## BN (F-43m), Zr on B's site, charge +1
r²SCAN + T-matrix results
remark: not checked against measurements; the defect's scattering is probably a little low; a weak resonance can come from the cell's size
phonon frequency at the scattering resonance: 4.6 THz

## 3C-SiC (F-43m), Cr on C's site, charge +1, 3 unpaired electrons, Cr relaxed off the site, like an interstitial beside a vacancy
HSE06 (partly with r²SCAN force constants) + T-matrix results
remark: not checked against measurements; the defect's scattering is probably a little low; a weak resonance can come from the cell's size; leaves out scattering by the defect's spin or reorientation
phonon frequency at the scattering resonance: 4.2 THz

## InP, H at an interstitial site, q = +1
r²SCAN + T-matrix results
remark: not checked against measurements; the defect's scattering is probably a little low; a weak resonance can come from the cell's size; rough, as an atom is too loosely held to be harmonic
phonon frequency at the scattering resonance: 1.3 THz

## InAs, Ge incorporated on the In sublattice, q = +1
HSE06 (partly with r²SCAN force constants) + T-matrix results
remark: not checked against measurements; the defect's scattering is probably a little low; a weak resonance can come from the cell's size
phonon frequency at the scattering resonance: 2.5 THz

## Si, C on a lattice site, charge-neutral
HSE06 (partly with r²SCAN force constants) + T-matrix results
remark: not checked against measurements
phonon frequency at the scattering resonance: 7.1 THz

## c-In₂O₃, vacancy on the O sublattice, charge-neutral
r²SCAN + T-matrix results
remark: not checked against measurements; a lower structure may have been missed; this charge state may not be the stable one
phonon frequency at the scattering resonance: 1.9 THz

## C (#227), Fe on a lattice site, charge-neutral
PBEsol (partly with r²SCAN force constants) + T-matrix results
remark: not checked against measurements; from a small supercell, whose images affect the defect strongly
phonon frequency at the scattering resonance: 8.3 THz

## zinc-blende AlP (#216), Sn incorporated on the Al sublattice, q = +1
r²SCAN + T-matrix results
remark: not checked against measurements; the defect's scattering is probably a little low; a weak resonance can come from the cell's size
phonon frequency at the scattering resonance: 2.6 THz

## β-Si₃N₄, Y incorporated on the Si sublattice, q = -1
r²SCAN + T-matrix results
remark: not checked against measurements; the defect's scattering is probably a little low; a weak resonance can come from the cell's size; this method makes the pure crystal's conductivity far too high
phonon frequency at the scattering resonance: 2.7 THz

## wurtzite AlN (P63mc), interstitial H, charge +1
HSE06 (partly with r²SCAN force constants) + T-matrix results
remark: not checked against measurements; the defect's scattering is probably a little low; a weak resonance can come from the cell's size; rough, as an atom is too loosely held to be harmonic
phonon frequency at the scattering resonance: 3.3 THz

## diamond-cubic Ge (Fd-3m), interstitial Au, charge +1
r²SCAN + T-matrix results
remark: not checked against measurements; rough, as an atom is too loosely held to be harmonic
phonon frequency at the scattering resonance: 1.0 THz

## alpha-Al₂O₃ (#167), Sb incorporated on the Al sublattice, defect charge -2, Sb relaxes away from the ideal site
HSE06 (partly with r²SCAN force constants) + T-matrix results
remark: not checked against measurements; the defect's scattering is probably a little low; a weak resonance can come from the cell's size; the change in the bonds probably reaches beyond the atoms calculated
phonon frequency at the scattering resonance: 3.8 THz

## GaAs, Al incorporated on the Ga sublattice, charge-neutral
HSE06 (partly with r²SCAN force constants) + T-matrix results
remark: not checked against measurements
phonon frequency at the scattering resonance: 3.6 THz

## wurtzite GaN (P63mc), Cd on Ga's site, charge -1
PBEsol (partly with r²SCAN force constants) + T-matrix results
remark: not checked against measurements; the defect's scattering is probably a little low; a weak resonance can come from the cell's size
phonon frequency at the scattering resonance: 3.1 THz

## c-BP, Al incorporated on the B sublattice, charge-neutral
PBEsol (partly with r²SCAN force constants) + T-matrix results
remark: not checked against measurements
phonon frequency at the scattering resonance: 5.5 THz

## cubic BAs, Zn incorporated on the B sublattice, q = -1
HSE06 (partly with r²SCAN force constants) + T-matrix results
remark: not checked against measurements
phonon frequency at the scattering resonance: 3.5 THz

## MgO, F at an interstitial site, q = -1
HSE06 (partly with r²SCAN force constants) + T-matrix results
remark: not checked against measurements; the defect's scattering is probably a little low; a weak resonance can come from the cell's size
phonon frequency at the scattering resonance: 1.9 THz

## ZnInGaO4 (R3m), vacancy on O's site, ordered model, (1 Ga + 3 In)-coordinated O site, charge +2
HSE06 (partly with r²SCAN force constants) + T-matrix results
remark: not checked against measurements; the defect's scattering is probably a little low; a weak resonance can come from the cell's size; the real, disordered material conducts heat much less well; a lower structure may have been missed; this charge state may not be the stable one
phonon frequency at the scattering resonance: 2.4 THz